First-principles data

At the rev-vdW-DF2 level, hexagonal Al2SbCl (P-6m2, hexagonal) shows an enthalpy of formation of -0.14 eV/atom.
According to PBEsol, ThAu2Al2 (P4/nmm) has a C33 of 170.1 GPa, a C44 of 65.56 GPa, a ν (Hill average) of 0.323, a polycrystalline P-wave velocity of 4.134 km s⁻¹, a transverse wave speed cT in a polycrystalline solid of 2.115 km s⁻¹ and a ΘD (elastic) of 260.9 K.
At the LDA level, monoclinic Ta2SbVO10 (Pm, monoclinic) shows a directionally averaged hole effective mass (harmonic mean) of 1.759 m0.
According to PBEsol, cubic Pd2AuBi (Fm-3m, cubic) has a D(E) averaged from about 0.2 eV below to about 0.2 eV above EF of 0.370 states/eV per atom, an average Fermi velocity of 7.797 10⁵ m/s, a Voigt–Reuss–Hill shear modulus of 25.98 GPa, a Hill-averaged Young's modulus of 73.58 GPa, a C11 of 159.2 GPa and a C12 of 139.6 GPa.